{"formula": "Ba3Al2Si2", "sg": "Immm, orthorhombic", "case": "(100) surface plane, 4.3 Å slab", "xc": "DFT (PBEsol)", "surface energy [J/m²]": 0.74}
{"formula": "Mg2CdO3", "sg": "P-3m1, trigonal", "case": "(10-10) surface plane, 8.1 Å slab", "xc": "DFT (PBE)", "surface energy [J/m²]": 2.13}
{"formula": "wurtzite magnesium oxide", "sg": "P6_3mc, hexagonal", "case": "(10-10) surface plane, 14.3 Å slab", "xc": "DFT-LDA", "remark": "doubtful: it includes the strain energy of another functional's geometry", "surface energy [J/m²]": 1.49, "experiment": "MgO (Fm-3m): mean surface energy = 1 J/m² (298 K, in vacuum or inert gas)"}
{"formula": "ordered CdS0.5Se0.5", "sg": "P6_3mc, hexagonal", "case": "(10-10) surface plane, 11.0 Å slab", "xc": "PET-OMAD-S (machine-learned potential)", "surface energy [J/m²]": 0.42}
{"formula": "YNbO4 (yttrium niobate)", "sg": "P2/c, monoclinic", "case": "(001) surface plane, 7.9 Å slab", "xc": "SevenNet-l3i5 (machine-learned potential)", "surface energy [J/m²]": 0.78}
{"formula": "CsNa2BO3", "sg": "Pmmn, orthorhombic", "case": "(100) surface plane, 11.7 Å slab", "xc": "SevenNet-l3i5+D3(BJ) (machine-learned potential)", "surface energy [J/m²]": 0.83}
{"formula": "CrAlB3", "sg": "Cm", "case": "(010) surface, 5.9 Å film", "xc": "DFT (PBE)", "remark": "doubtful: it includes the strain energy of another functional's geometry", "surface energy [J/m²]": 2.37}
{"formula": "GaAl2N3", "sg": "Cmc2_1, orthorhombic", "case": "(100) surface plane, 9.4 Å slab", "xc": "MACE-MPA-0 (machine-learned potential)", "surface energy [J/m²]": 2.07}